First-principles data

crystal, space group, system, functional, remark, result
interstitial Sn atom in porous organosilicate glass (SiCOH) with two methyls per three Si atoms, -, "in the 0 charge state, mean over the most stable site of each cell", r²SCAN, the glass is a bond-switching model, electrons lost by Sn according to Bader charge analysis 0.91 e; net spin magnetization 0.0 μ_B
cubic NTi, Fm-3m, "additional atom of tin, kick-out configuration on an N site", r²SCAN, -, QTAIM atomic charge q(Sn) -0.77 e; local magnetic moment on Sn 0 μ_B; defect relaxation volume 31.6 Å³; nearest Sn–Ti separation 2.40 angstrom; nearest Sn–N separation 2.82 angstrom
extra Sn atom in amorphous SiO2 with one OH group per six Si, -, "charge state 0, averaged over cells", r²SCAN, the glass is a bond-switching model, Bader charge of Sn at the highest-energy point of the migration path 1.25 e; N↑ − N↓ at the saddle point of migration 0.0 μ_B; minimum Sn–neighbour separation at the saddle point of the migration path 1.76 angstrom; distortion energy of the amorphous matrix at the saddle point for migration 6.95 eV
additional tin atom in the amorphous Ta40W35Si25 matrix, -, "relaxed from the largest voids, site-averaged", r²SCAN, a learned potential made the glass, Bader charge of Sn at its equilibrium site -0.39 e; volume enclosed by the zero-flux surfaces around Sn at its equilibrium site 19.6 Å³; atomic magnetic moment of Sn at a local energy minimum 0 μ_B; separation of the tin atom from its closest neighbor in the relaxed state 2.60 angstrom